DFT results

Crystal  System  Method  Remark  Log10 of the reaction probability per collision from the gas (300 °C, if the layer doesn't block it)
MoO<sub>2</sub>Br<sub>2</sub>(ads) → MoOBr<sub>2</sub>(ads) + O(ads) on Mo(110) at a H precoverage of 5.3 nm⁻²  periodic surface cell of 1.12 square nanometres  harmonic transition-state theory on r2SCAN+rVV10//rev-vdW-DF2  the same calculation in rev-vdW-DF2 missed its lab check on clean surfaces' barriers; the barrier may be too high, as the path starts above the reactants' lowest state; may be too fast, as any rise to the separated fragments isn't counted  0.0
reaction Rh(C2H4)2(Cp)* → Rh(cyclo[CCHCHCHCH])(C2H4)2* + H* on Rh(111) precovered with 3.8 NH per nm²  periodic surface cell of 1.57 square nanometres  harmonic transition-state theory on optB88-vdW//rev-vdW-DF2  the same calculation in rev-vdW-DF2 missed its lab check on clean surfaces' barriers; any barrier to entering the layer is left out; may be too fast, as any rise to the separated fragments isn't counted  -0.9